Simulation summary

| compound | space group | case | functional | calculated direct band gap [eV] |
|---|---|---|---|---|
| monoclinic O6Si2Ti | C2 | under 2.5 GPa pressure | DFT (PBE) | 4.440 |
| trigonal Ga2InP3 | P3m1 | -3% axial strain in the [0001] direction | HSE06@PBE | 1.704 |
| tetragonal ordered Hf0.5Zr0.25Ti0.25S2 | P-42m | under 10 GPa pressure | mBJ | 1.209 |
| trigonal SSe4TeZn6 | P3m1 | - | DFT (PBE) | 0.337 |